We ran r2SCAN + spin-orbit coupling on free holes in calcium ferrite-type CaAl$_{2}$O$_{4}$ and found that its Seebeck coefficient (1e+18 cm⁻³ doping, 900 K) is 791 μV/K, its Seebeck coefficient (1e+19 cm⁻³ doping, 900 K) is 593 μV/K, its Seebeck coefficient (1e+20 cm⁻³ doping, 900 K) is 396 μV/K and its Seebeck coefficient (1e+21 cm⁻³ doping, 900 K) is 208 μV/K.
When Ir4Si5 in P21/m is calculated with r²SCAN, the electron-phonon coupling strength is 0.31, the percentage of the electron-phonon coupling constant λ from the three lowest branches is 31 %, the T$_{c}$ is 0.00 K, the T$_{c}$^aniso is 0.00 K, the γ (with electron-phonon mass enhancement) is 3.8 mJ/(K² mol of formula units) and the density of states at the Fermi level for both spins is 0.14 per eV per atom.
We ran r²SCAN on trigonal ZnCuYAs₂ in No. 156 (evaluated at temperature T = 300 K) and found that its phonon frequency below which 50% of the heat is carried is 45 cm⁻¹ and its phonon frequency below which 90% of the heat is carried is 90 cm⁻¹.
When conduction electrons in LiMgN$_{2}$H$_{18}$B$_{3}$ in P6$_{3}$/m is calculated with r2SCAN + spin-orbit coupling, the Seebeck coefficient (1e+18 cm⁻³ doping, 600 K) is -571 μV/K, the Seebeck coefficient (1e+19 cm⁻³ doping, 600 K) is -374 μV/K, the Seebeck coefficient (1e+20 cm⁻³ doping, 600 K) is -193 μV/K and the Seebeck coefficient (1e+21 cm⁻³ doping, 600 K) is -82 μV/K.